DFT results

CsPbCl2Br (space group P4/mmm), -3% uniaxial strain along [100], other dimensions held / DFT (PBE) / hole effective mass (harmonic mean over directions): 0.176 m_0 / strain energy per atom: 6.211 meV/atom / stress along the uniaxial loading direction (positive for tension): -1.752 GPa
Cs2Pb2Cl5Br (space group Cmmm) / DFT (PBE) / hole effective mass (harmonic mean over directions): 0.184 m_0
InAl3B4N8 (space group Pmm2) / PBE+D3(BJ) (remark: doubtful) / hole effective mass (harmonic mean over directions): 0.810 m_0
ordered Sc0.5Ga0.5N (space group R-3m), +0.75% uniaxial strain along [0001] / DFT (PBE) / hole effective mass (harmonic mean over directions): 0.643 m_0 / strain energy per atom: 0.659 meV/atom / stress along the uniaxial loading direction (positive for tension): 2.810 GPa
NaCsTe (space group P4/nmm) / r2SCAN meta-GGA (remark: doubtful) / hole effective mass (harmonic mean over directions): 1.196 m_0
NaInCl4 (space group R-3m) / RPBE (remark: doubtful) / hole effective mass (harmonic mean over directions): 1.748 m_0
ordered LiTa0.5Nb0.5O3 (space group R-3), +2% uniaxial strain along [1-100], other dimensions held / PW91 (remark: doubtful) / hole effective mass (harmonic mean over directions): 1.832 m_0
YLuTa2O8 (space group C2), +1.2% biaxial strain in the (001) plane / r2SCAN meta-GGA / hole effective mass (harmonic mean over directions): 1.854 m_0 / strain energy per atom: 2.332 meV/atom / mean in-plane stress (negative in compression): 2.875 GPa
WSeS (space group P-3m1), -1.2% uniaxial strain along [1-100] / GFN1-xTB (tight binding) / hole effective mass (harmonic mean over directions): 1.139 m_0 / strain energy per atom: 1.564 meV/atom / stress along the uniaxial loading direction (positive for tension): -2.370 GPa
InAl2SbAs2 (space group Imm2) / DFT (PBE) / hole effective mass (harmonic mean over directions): 0.087 m_0
GeBi2Sb2I2 (space group R-3m), -2.4% biaxial strain in the (0001) plane, other dimensions held / rev-vdW-DF2 (remark: doubtful: the gap is so narrow that the bands may be inverted) / hole effective mass (harmonic mean over directions): 0.043 m_0
Cs2LiLuCl6 (space group R-3m), +2.4% uniaxial strain along [11-20], other dimensions held / DFT (PBE) / hole effective mass (harmonic mean over directions): 1.652 m_0
tetragonal LiH2N / DFT (PBEsol) / hole effective mass (harmonic mean over directions): 3.889 m_0
LiBS2 (space group R3m), at 6 GPa / mBJ / hole effective mass (harmonic mean over directions): 0.877 m_0
BiBr3 (space group P6322), -4.5% biaxial strain in the (0001) plane / GLLB-SC / hole effective mass (harmonic mean over directions): 1.436 m_0
ScInC3N6 (space group R3c) / r2SCAN meta-GGA / hole effective mass (harmonic mean over directions): 1.204 m_0
ordered GeS0.25Se0.25Te0.5 (space group Pm) / DFT-LDA (remark: doubtful: the gap is so narrow that the bands may be inverted) / hole effective mass (harmonic mean over directions): 0.190 m_0
HfGeO4 (space group Pnc2) / LAK (remark: doubtful) / hole effective mass (harmonic mean over directions): 1.716 m_0
Sb2AlFeO6 (space group Pmm2) / DFT (PBE) (remark: not the ground state) / hole effective mass (harmonic mean over directions): 0.406 m_0 / largest local magnetic moment (spin contribution): 4.148 μB
Pb3ZrTi2O9 (space group Cmmm), at 7.5 GPa / r2SCAN meta-GGA / hole effective mass (harmonic mean over directions): 0.473 m_0
Ag2ZnSiSe4 (space group I-4), +1% uniaxial strain along [100] / DFT (PBE) (remark: doubtful) / hole effective mass (harmonic mean over directions): 0.281 m_0
ordered GeS0.5Se0.5 (space group Amm2) / rev-vdW-DF2 (remark: doubtful) / hole effective mass (harmonic mean over directions): 0.119 m_0
ordered PbHf0.5Ti0.5O3 (space group R3m) / SCAN / hole effective mass (harmonic mean over directions): 0.631 m_0
MgSiO3 (space group C2/m), +3% biaxial strain in the (001) plane / DFT (PBEsol) / hole effective mass (harmonic mean over directions): 2.788 m_0 / strain energy per atom: 15.14 meV/atom / mean in-plane stress (negative in compression): 7.838 GPa